## Ba2Nb2O7 in C2/m, No. 12, electron transport
HSE06 with spin–orbit coupling results
Seebeck coefficient (1e+18 cm⁻³ doping, 300 K): -446 μV/K
Seebeck coefficient (1e+19 cm⁻³ doping, 300 K): -256 μV/K
Seebeck coefficient (1e+20 cm⁻³ doping, 300 K): -128 μV/K
Seebeck coefficient (1e+21 cm⁻³ doping, 300 K): -52 μV/K

## ordered W0.5Mo0.5Te2 in P-6m2, No. 187, at 600 K
r²SCAN+rVV10 results
lattice thermal conductivity κL: 8.4 W m-1 K-1
lattice thermal conductivity without isotope scattering: 8.6 W m-1 K-1
lattice thermal conductivity at a crystallite size of 100 nm: 5.3 W m-1 K-1
thermal diffusivity of the lattice: 5.3 mm²/s
isochoric volumetric heat capacity: 1.59 MJ/(m³ K)
heat-capacity-weighted anharmonic phonon linewidth as a percentage of frequency: 0.82

## Mg3O8Ta2 in C2/c, No. 15
DFT-r2SCAN results
average phonon frequency of the Mg atoms: 337 cm^-1
average phonon frequency of the Ta atoms: 177 cm^-1
average phonon frequency of the O atoms: 466 cm^-1

## IrO2 in P42/mnm, No. 136
DFT-r2SCAN results
remark: may be too low, without LO-TO splitting
maximum phonon frequency: 775 cm^-1

## K2O6Si2Zn in C2221, No. 20, at 600 K
DFT-r2SCAN results
κL,a: 0.84 W m-1 K-1
κL along b: 0.91 W m-1 K-1
lattice thermal conductivity κl in the c direction: 1.5 W m-1 K-1

## BH6N in Cmc21, No. 36
r²SCAN+rVV10 results
vibrational Helmholtz energy A_vib at 50 K: 245 meV/atom
vibrational Helmholtz energy A_vib at 100 K: 244 meV/atom
vibrational Helmholtz energy A_vib at 200 K: 239 meV/atom
vibrational Helmholtz energy A_vib at 298 K: 231 meV/atom
vibrational Helmholtz energy A_vib at 600 K: 189 meV/atom
vibrational Helmholtz energy A_vib at 1000 K: 99 meV/atom

## HLi3O4Te in P21/m, No. 11, holes
HSE06 with spin–orbit coupling results
Seebeck coefficient (1e+18 cm⁻³ doping, 300 K): 640 μV/K
Seebeck coefficient (1e+19 cm⁻³ doping, 300 K): 442 μV/K
Seebeck coefficient (1e+20 cm⁻³ doping, 300 K): 249 μV/K
Seebeck coefficient (1e+21 cm⁻³ doping, 300 K): 90 μV/K

## Fe6Ge6Hf in P6/mmm, No. 191
DFT-r2SCAN results
remark: may be too low, without LO-TO splitting
maximum phonon frequency: 329 cm^-1

## tetragonal NdO4V, at 600 K
DFT-r2SCAN results
lattice thermal conductivity κL of an individual 100 nm crystallite along the a axis: 3.3 W m-1 K-1
single-grain lattice thermal conductivity κl (b axis, 100 nm grain): 3.3 W m-1 K-1
grain-interior phonon thermal conductivity parallel to c at 100 nm grain size: 4.2 W m-1 K-1

## Ba3Bi4Sc2 in C2/m, No. 12, at 300 K
r²SCAN+rVV10 results
median vg of heat-carrying phonons along the κ_max direction: 0.91 km s⁻¹
median relaxation time τ of the heat carriers in the direction of maximum thermal conductivity: 10 ps

## BeLi2S4Si in I-4, No. 82, at 300 K
DFT-r2SCAN results
lattice thermal conductivity κL: 16 W m-1 K-1
lattice thermal conductivity without isotope scattering: 16 W m-1 K-1
lattice thermal conductivity at a crystallite size of 100 nm: 8.4 W m-1 K-1
thermal diffusivity of the lattice: 8.4 mm²/s
isochoric volumetric heat capacity: 1.87 MJ/(m³ K)
heat-capacity-weighted anharmonic phonon linewidth as a percentage of frequency: 0.91

## Bi4GeSTe6 in P-3m1, No. 164
r²SCAN+rVV10 results
one-dimensional r.m.s. amplitude of vibration of bismuth atoms at 298 K: 0.118 angstrom
one-dimensional r.m.s. amplitude of vibration of germanium atoms at 298 K: 0.138 angstrom
one-dimensional r.m.s. amplitude of vibration of tellurium atoms at 298 K: 0.105 angstrom
one-dimensional r.m.s. amplitude of vibration of sulfur atoms at 298 K: 0.115 angstrom